Task: estimate the r2SCAN+rVV10 result for the reaction Hf(NMe2)4 → Hf(NMe2)3* + NMe2* (Hf(NMe2)4 = tetrakis(dimethylamido)hafnium) at a full inhibitor layer of aniline (bound by aniline → C6H6N* + H*; 2.7 per nm²), less one molecule per cell, on pristine NiSi(010) in the Pnma setting, where b is the smallest lattice parameter (1.13 nm² cell) (remark: an unconfirmed saddle; the slab has a lower form).
Answer: net Bader charge of the reacting Hf atom at the TS 2.38 e and net Bader charge of the reacting N atom at the TS -1.23 e

Task: estimate the optB88-vdW//r2SCAN+rVV10 result for the reaction Ru(EtCp)* + H2 → RuH* + EtCpH on methylated amorphous SiO2 (a model of SiOCH), with 2.8 Si-CH3 and 1.4 OH per nm², carrying the product of O-H* + Ru(EtCp)(NC4H4) → O-Ru(EtCp)* + pyrrole (1.45 nm² cell) (remark: not checked against measurements; from a constrained structure, not a true saddle; one patch of a glass that a learned potential made; the reference surface relaxed to a lower form; the slab may have a lower form).
Answer: ETS relative to the separated reactants 0.68 eV

Task: estimate the r2SCAN+rVV10 result for the reaction Hf(NMe2)4 → C8H23HfN4* + H* (by C-H scission; Hf(NMe2)4 = tetrakis(dimethylamido)hafnium) at a full inhibitor layer of FC6H4NH2 (bound by FC6H4NH2 → C6H5NF* + ½ H2; 2.7 per nm²), less one molecule per cell, on clean W(110) (1.48 nm² cell).
Answer: d(C–H) of the reacting pair at the TS 1.42 Å, d(H–W) of the reacting pair at the TS 1.82 Å and d(C–W) of the reacting pair at the TS 2.44 Å

Q: What does transition-state theory on optB88-vdW//r2SCAN+rVV10 give for the reaction [C2H6N]* + MoCl5 → Cl* + [C2H6N]MoCl4 at a full inhibitor layer of (dimethylamino)trimethylsilane (bound by SiMe3(NMe2) + F* → C2H6N* + SiC3H9F; 2.5 per nm²) on amorphous HfO₂ surface with 6.7 F atoms per nm² (1.19 nm² cell, gas at 10 Pa) (remark: not checked against measurements; an unconfirmed saddle; in the adsorbed product the ligand only bridges to the surface; one patch of a glass that a learned potential made; other bonds change too; the slab has a lower form; with estimated vibrations)?
A: The log10 of the site-normalized net reaction rate in s⁻¹ at 250 °C, with competing channels neglected is -1.1, the log10 of the site-normalized net reaction rate in s⁻¹ at 400 °C, with competing channels neglected is -1.2 and the log10 of the site-normalized net reaction rate in s⁻¹ at 550 °C, with competing channels neglected is -1.2.

Task: estimate the r2SCAN+rVV10 result for tricarbonyl(trimethylenemethane)ruthenium adsorbed on a full inhibitor layer of butanoic acid (bound by nPrCOOH → C4H7O2* + ½ H2; 6.3 per nm²) on clean Ru(0001) (1.57 nm² cell) (remark: not checked against measurements).
Answer: energy of molecular adsorption, with negative values meaning bound -0.35 eV

Q: What does transition-state theory on r2SCAN+rVV10 give for the reaction Mo(MeCp)(CO)2(NO) → O* + C8H7MoNO2* (Mo(MeCp)(CO)2(NO) = dicarbonyl(methylcyclopentadienyl)(nitrosyl)molybdenum) at a full inhibitor layer of butanethiol (bound by BuSH → C4H9S* + ½ H2; 5.6 per nm²) on TiN (100), bare (1.78 nm² cell, gas at 10 Pa) (remark: not checked against measurements; a structure isn't fully relaxed; from a constrained structure, not a true saddle; the inhibitors move aside, over an unknown barrier; the reference layer relaxed to a lower form; the top may be a constrained point on the way into the layer; with estimated vibrations)?
A: The log10 of the pre-exponential factor for the reaction from the adsorbed state in s⁻¹ at 250 °C is 10.5 and the log10 of the forward rate constant from the adsorbed state (s⁻¹) at 250 °C is -46.0.

Task: estimate the r2SCAN+rVV10 result for the reaction [C4H9S]* + MoCl5 → Cl* + [C4H9S]MoCl4 at a full inhibitor layer of butanethiol (bound by BuSH + NH2* → C4H9S* + NH3; 3.4 per nm²), less one molecule per cell, on NH₂/H-terminated Si(100)-(2×1) (one of each per dimer, all NH₂ on the same side of the dimer row) (1.18 nm² cell) (remark: an unconfirmed saddle).
Answer: d(Mo–S) of the reacting pair at the TS 2.35 Å, d(Cl–Si) of the reacting pair at the TS 2.53 Å, d(Mo–Cl) of the reacting pair at the TS 2.47 Å and d(S–Si) of the reacting pair at the TS 2.87 Å

Q: What does r2SCAN+rVV10 give for the reaction CoCp(CO)2 → Co(C5H5)(CO)* + CO* (CoCp(CO)2 = dicarbonyl(cyclopentadienyl)cobalt) at a full inhibitor layer of acetic acid (bound by AcOH → C2H3O2* + ½ H2; 6.7 per nm²), less one molecule per cell, on clean Cu(111) (1.48 nm² cell) (remark: not checked against measurements; the inhibitors move aside, over an unknown barrier)?
A: The ETS relative to the separated reactants is 0.93 eV, the ΔE‡ (from the adsorbed state) is 1.63 eV, the increase in TS energy caused by the inhibitor, relative to the uninhibited surface, each at its best site is 2.01 eV and the ΔE_rxn (separated reactants → adsorbed products) is 0.76 eV.

Task: estimate the r2SCAN+rVV10 result for MoO2Cl2 adsorbed on a full inhibitor layer of pinacolborane (bound by HBpin → BC6H12O2* + ½ H2; 2.6 per nm²), less one molecule per cell, on clean Mo(110) (1.54 nm² cell).
Answer: d(O_ads–Mo_surf), shortest 2.06 Å, shortest Mo–Mo distance between the molecule and the surface 2.32 Å, precursor Mo height relative to the top of the undisturbed layer (highest heavy atom) -3.4 Å and total Bader charge of the adsorbed molecule -2.34 e

Q: What does rev-vdW-DF2//r2SCAN+rVV10 give for MoCl5 adsorbed on a full inhibitor layer of (dimethylamino)trimethylsilane (bound by SiMe3(NMe2) + H* → SiC3H9* + C2H7N; 2.3 per nm²) on hydroxylated rutile SnO₂(110), with 4.7 terminal OH and 4.7 bridging OH per nm² (1.29 nm² cell) (remark: not checked against measurements; sensitive to the slab's thickness)?
A: The energy of molecular adsorption, with negative values meaning bound is -0.34 eV.

Task: estimate the RPBE//r2SCAN+rVV10 result for butanal adsorbed on bare cubic TaN(100), distorted (1.54 nm² cell) (remark: not checked against measurements; a bond of the adsorbed molecule is much longer than in the gas; its electronic state is in doubt; the ideal slab's distortion is peculiar to this cell).
Answer: energy of molecular adsorption, with negative values meaning bound -1.14 eV

Q: What does r2SCAN+rVV10 give for the reaction MoO2(acac)* + H2 → MoHO(OH)(acac)* on amorphous MoO3 with 4.1 OH per nm² (a model of molybdenum's native oxide), carrying the product of O-H* + MoO2(acac)2 → O-MoO2(acac)* + Hacac (1.46 nm² cell) (remark: one patch of a glass that a learned potential made; the precursor's own reaction is doubtful)?
A: The net Bader charge of the reacting Mo atom at the TS is 2.69 e and the net Bader charge of the reacting O atom at the TS is -0.90 e.

Q: What does ωB97M-V//r2SCAN+rVV10 give for tricarbonyl(trimethylenemethane)ruthenium adsorbed on a full inhibitor layer of pivalic acid (bound by tBuCOOH + NH2* → C5H9O2* + NH3; 3.4 per nm²) on NH₂/NH-terminated amorphous Si₃N₄ (4.3 NH₂/nm², 4.3 NH/nm²) (1.16 nm² cell) (remark: not checked against measurements; one patch of a glass that a learned potential made; the slab has a lower form)?
A: The energy of molecular adsorption, with negative values meaning bound is -0.49 eV.